formula	symmetry	theory	average interband ε₂ between 800 and 2500 nm
La2YCu2	P4/mbm	r2SCAN	50
W2Ga3Al4	C2/m	r2SCAN	20
Mg2Ir2Si	C2/c	r2SCAN	37
HfAgGa2	P4/mmm	r2SCAN	21
Mg2RuZn	Imm2	r2SCAN	20
MgZn2-type KNa2	-	r2SCAN	9.1
Ba3Ga2Si2	Immm	r2SCAN	10
Ni2AuGa2	P4/mbm	r2SCAN	21